Calculated properties

Within ωB97M-V/SMD//B3LYP-D4, the intermediate in the aqueous oxidation of the Si-Si bond of SiF2-Si on an edge of a ten-atom cage cut from silicon and capped with H, as on a (100) face (a cluster model of silicon) by H2O2 with F⁻ (3 further explicit waters, etchant at 1 mol/L, its parts already together, multistep oxidation; at this point: adduct) is found to have a Si-Si Wiberg bond order (bond to the leaving group) of 0.90, an intrinsic atomic orbital charge on the central Si of 1.24 e and an intrinsic atomic orbital charge on the leaving Si of -0.04 e.
The Vac_O–Vac_Si complex in zirconium(IV) silicate in I41/amd, #141 (charge -3, spin 1/2, about Cs symmetry, nucleus: Zr with 7 O at 2.00 to 2.36 Å, 3.71 Å from the atom with the most spin) was studied in HSE06 (remark: hardly checked against measurements for such a metal; much of the isotropic part may be the PAW potential's error; the isotropic part is numerically unsure by about 3 MHz; the orbital term is left out, and may be large; the isotropic part lacks core polarization), where its isotropic ⁹¹Zr hyperfine coupling a equals -22.4 MHz.
Ru solute substituting for Au at the 60° dislocation with Burgers vector 1/2⟨110⟩ in gold in Fm-3m, #225 (Burgers vector b = 1/2⟨110⟩, ξ = ⟨110⟩, glide on (111), linear defect density of 1 per 8.7 Å) was studied in r2SCAN on PBEsol geometries (remark: this method missed its lab check in other metals; relaxed with another moment than this method's; only the best place tried, as it's hardly bound or is repelled), where its binding energy to the dislocation (positive if they attract) equals 0.03 eV.
Within CCSD(T)//ωB97X-D3(BJ), the gas-phase dissociation GaMe(OtBu) → Ga(OtBu) + CH3 (remark: not checked against measurements) is found to have a bond dissociation energy at 0 K of 0.86 eV.
Within harmonic transition-state theory on r2SCAN+rVV10//rev-vdW-DF2, the reaction Ni(tmeda)* → Ni(CH3N(CH3)CH2CHN(CH3)CH3)* + H* on Ni/Si-terminated NiSi(010) (axes b < a < c) (tmeda: tetramethylethylenediamine) (remark: the same calculation in rev-vdW-DF2 missed its lab check on barriers; the barrier may be too low, as DFT didn't follow the whole path; the barrier may be far too high, as the path may not begin at the reactant's lowest pose) is found to have a log10 of the forward rate constant in s⁻¹ (200 °C) of 1.5, a log10 of the forward rate constant in s⁻¹ (300 °C) of 4.0, a log10 of the forward rate constant in s⁻¹ (400 °C) of 5.7 and a log10 of the backward rate constant in s⁻¹ (300 °C, per site at unit coverages) of -2.5.
HfO2 (polar orthorhombic, No. 29) doped with Ba and W on 3.12% and 3.12% of the cation sites respectively (unstressed, one Hf30BaWO64 special quasi-random structure, single-domain, long axis labelled 1, positive 3 along the polarization relative to the fluorite parent phase) was studied in PBEsol (remark: not checked against measurements), where its elastic constant C44 equals 85 GPa, its elastic constant C55 equals 81 GPa and its elastic constant C66 equals 120 GPa.
wurtzite ZnO with Na on 4.17% of the cation sites and B on 4.17% of the cation sites (stress-free, one quasi-random Zn44Na2B2O48 cell, uniform polarization reversal through the layered hexagonal structure) was studied in PBEsol (remark: not checked against measurements), where its switching barrier equals 137.8 meV per formula unit, its energy of the reversed state relative to the start, with the dopants left in place equals 0.3 meV per formula unit and its spontaneous polarization (half the charge switched along c) equals 87.5 μC/cm².
Within r2SCAN, an In atom (bonded to 6 O; 3.95 Å from the defect) at an O vacancy with one H 2.1 Å away (charge -1; as H on metal; the missing O was bonded to 2 In and 1 Ga; the metals nearest to the vacant site are Ga at 1.5 Å, In at 1.7 Å, In at 2.3 Å, Ga at 3.8 Å and In at 3.9 Å) in amorphous In-Ga-Zn oxide (In:Ga:Zn = 2:1:1) (remark: not checked against measurements; a learned potential made the glass; metals trap two of the electrons, and in HSE06 such forms are almost never as stable as charge +1; without the cell's charged background, about 0.2 eV higher per unit of positive charge; with the core hole its sign may differ) is found to have an initial-state In 1s binding-energy shift (relative to its element's mean in the defect-free film) of -0.04 eV and an initial-state In 1s binding-energy shift (relative to the same atom without the defect) of -0.04 eV.
Within harmonic transition-state theory on rev-vdW-DF2, the reaction Si2Cl6* → 2 SiCl3* on Si-terminated IrSi(011) (axes b < a < c) precovered with 2.5 CH2CHCH2 per nm² (1.57 nm² cell) (remark: this method missed its lab check on clean surfaces' barriers; the barrier may be too high, as the path starts above the reactants' lowest state; the barrier may be too low, as DFT didn't follow the whole path; may be too fast, as any rise to the separated fragments isn't counted) is found to have a log10 of the forward rate constant in s⁻¹ (200 °C) of -9.8, a log10 of the forward rate constant in s⁻¹ (300 °C) of -5.5, a log10 of the forward rate constant in s⁻¹ (400 °C) of -2.5 and a log10 of the reaction probability per collision from the gas (300 °C, if the layer doesn't block it) of -18.4.
The Zn_Ga–Li_i complex in β-gallia in C2/m, #12 (ground-state structure at each charge state q) was studied in HSE06 (remark: the supercell may bias an open shell's anisotropy; its two charges lie on unlike sites or axes; a charge isn't stable at this strain; not checked against measurements), where its transition level above the valence band top at -2% biaxial strain in the (001) plane (+1/0) equals 0.432 eV.
H at an interstitial site near the interface of nitrided SiO2 on 4H-SiC(11-20) (host a-SiO2, depth from interface 1: 1.4 Å, bonded neighbors: 1 N at q = +1, 1 Si at q = -1) was studied in HSE06 (remark: one site in one model; the H stays a proton, with its electrons on the stack's own atoms), where its net spin moment (charge state 0) equals 1 μB, its length of the H atom's shortest bond, to O (charge state 0) equals 0.966 Å, its intrinsic atomic orbital (IAO) charge of the H atom (charge state 0) equals 0.40 e and its largest Hirshfeld spin of one atom, on Si (charge state 0) equals 0.56 μB.
Within r2SCAN+rVV10, a loss peak (mostly the antisymmetric stretch of H bonded to Mo and Si; the higher in wavenumber of 2 such) in the infrared difference spectrum (after less before, reacting groups only, field normal to the surface, 20 cm-1 line width) of the step SiH2Cl* → SiH2* + Cl* (earlier: SiH2Cl2 dissociates at its bond to Cl) on Mo(110) (clean) (cell covering 1.1 square nanometres) (remark: not checked against measurements; the product may have lower forms) is found to have an infrared intensity lost (per cell, as that of one line of the same height) of 3.9 km/mol.
The etch step (*O)SiF3 + HF(g) + H2O(g) → *OH + H2O(g) + SiF4(g) (HF breaking the last Si-O back bond, with H2O as the proton's relay; once the site has reacted with 2 HF) on amorphous SiO2 with 4.1 F per nm² (at the Si that starts bonded to F at 1.56, F at 1.57, F at 1.57 and O at 1.60 Å, whose 1.60 Å bond breaks, 1.45 nm² cell) was studied in r2SCAN+rVV10 (remark: one patch of a glass that a learned potential made; one site of one small amorphous model; the surface is metastable, as it has a lower form), where its length of the new O-H bond in the product equals 0.97 Å.
The Ag_Zn–Vac_Zn complex in zinc monoxide (charge 0, spin 1/2, about Cs symmetry, nucleus: Ag with 4 O at 1.89 to 2.29 Å, part of the defect, 4.58 Å from the atom with the most spin) was studied in PBEsol on HSE06 geometries (remark: transition-metal guests' couplings missed their lab check; not a gapped ground state in this method), where its isotropic ¹⁰⁷Ag hyperfine coupling a equals 4.92 MHz and its axial ¹⁰⁷Ag hyperfine coupling b (A∥ = a + 2b) equals -0.49 MHz.
O_As defect near the interface between Al2O3 and As-terminated In0.5Ga0.5As(001) (9.4 Å into the In0.5Ga0.5As from interface 2, the lower As-terminated (001) face of In0.5Ga0.5As against Al2O3, at a site bonded to 2 Ga + 2 In) was studied in HSE06 (remark: one site in one model), where its net spin moment (charge state 0) equals 1 μB, its length of the O atom's shortest bond, to Ga (charge state 0) equals 1.916 Å, its intrinsic atomic orbital (IAO) charge of the O atom (charge state 0) equals -0.77 e and its largest Hirshfeld spin of one atom, on Ga (charge state 0) equals 0.34 μB.
Within RPBE on r2SCAN geometries, Au migration by the vacancy mechanism in NbSi2 in P6222 (on Nb's site, paired with a vacancy of Nb, rich limits set by the pure elements or spontaneous vacancies, ignoring other compounds) (remark: the same calculation in r2SCAN missed its lab check; an upper bound; diffusion in real samples may be far faster) is found to have an activation energy of diffusion with equilibrium vacancies (Nb-rich) of 8.10 eV and an activation energy of diffusion with equilibrium vacancies (Si-rich) of 6.52 eV.